DFT results

1. a Si dangling bond (backed by three C) near the interface of SiO2 on the polar faces of 4H-SiC, 0.8 Å into the 4H-SiC from interface 1, the Si face, (0001), of 4H-SiC against SiO2, total charge -1, reaction: Si-H + H in a bond of the channel → bare Si + H2: HISS (remark: one path at one site in one model; the bonds that change differ from those named; an end point may not be fully relaxed; more than one step, with one saddle converged; the same calculation in HSE06 missed its lab check) energy of the transition state relative to the neutral dangling bond alone, H2 in the gas and an electron at the conduction edge of 4H-SiC 0.93 eV